DFT results

[r2SCAN] rhombohedral Hg1 S3 Se1 Zn3 [R3m], neutral Se_S defect (site 5 of 6), 48 atoms per supercell, pure elements as reference: formation enthalpy = 0.3 eV
[r2SCAN+D3(BJ)] monoclinic Cl2 I2 Zr1 [P2/c], neutral V_I defect, 30 atoms per supercell, pure elements as reference: formation enthalpy = 2.5 eV
[PBEsol] trigonal Hf1 N6 Ti1 Zr4 [P3m1], neutral V_N defect (site 6 of 6), 36 atoms per supercell, pure elements as reference: formation enthalpy = 3.4 eV
[SOGGA] monoclinic Ca3 Ni8 Y1 [Cm], neutral Ca_Ni defect (site 2 of 4), 36 atoms per supercell, pure elements as reference (remark: doubtful: it includes the strain energy of another functional's geometry): formation enthalpy = 2.0 eV
[PET-OMat-S (machine-learned potential)] orthorhombic Ba5 Pd2 Sn1 [Fmmm], neutral H_i defect, 32 atoms per supercell, pure elements as reference: formation enthalpy = -0.7 eV
[PBEsol] tetragonal Rh1 V8 [I4/mmm], neutral Vac_V defect (next to 8 V), 27-site supercell, μ_Rh at the Rh-rich limit: formation enthalpy = 2.8 eV
[OFR2] triclinic bismuth sulfide [P-1], neutral V_Bi defect (site 1 of 3), 30-site supercell, μ_Bi at the Bi-rich limit (remark: doubtful: it includes the strain energy of another functional's geometry): formation enthalpy = 2.8 eV
[vdW-DF-cx] cubic Au1 Ca1 Ge1 La1 [F-43m], neutral B_i defect, 32 atoms per supercell, pure elements as reference (remark: doubtful: it includes the strain energy of another functional's geometry): formation enthalpy = 1.7 eV